Calculations on BaSr4Ga2 (Cmmm) with r2SCAN yield a closest Ga–Ga contact distance of 2.42 Å, a shortest Sr–Ga distance of 3.34 Å and a shortest Ba–Ga distance of 4.06 Å.

Calculations on CeNiNpS4 (P21/m) with r2SCAN yield a shortest Ni–S distance of 2.16 Å, a shortest Np–S distance of 2.77 Å and a shortest Ce–S distance of 2.80 Å.

With r²SCAN+rVV10, we obtain for InBaAs (P4/nmm) a shortest In–As distance of 2.55 Å and a shortest Ba–As distance of 3.29 Å.

With r²SCAN+U, we obtain for Pd3NiRb2F12 (C2) a shortest Ni–F distance of 1.96 Å, a shortest Pd–F distance of 1.96 Å and a shortest Rb–F distance of 2.89 Å.

Calculations on Mg5Y2La (I4/mmm) with r2SCAN yield a shortest Y–Mg distance of 3.20 Å, a shortest La–Mg distance of 3.27 Å and a closest Mg–Mg contact distance of 3.27 Å.

Calculations on NiSb2F8·6H2O (P21/c) with r²SCAN+U+rVV10 yield a shortest O–H distance of 0.98 Å, a shortest H–F distance of 1.64 Å, a shortest Sb–F distance of 1.94 Å and a shortest Ni–O distance of 2.05 Å.

With r2SCAN, we obtain for IrCsF6 (R-3) a shortest Ir–F distance of 1.89 Å and a shortest Cs–F distance of 3.11 Å.

Calculations on ordered Cs0.5K0.25Na0.25Sn (Cmcm) with r2SCAN yield a closest Sn–Sn contact distance of 2.94 Å, a shortest Na–Sn distance of 3.23 Å, a shortest K–Sn distance of 3.84 Å and a shortest Cs–Sn distance of 3.85 Å.